Q: What does r²SCAN+rVV10 give for LiRuBr4 (I-4)?
A: The mean electron mass is 2.66 m_e.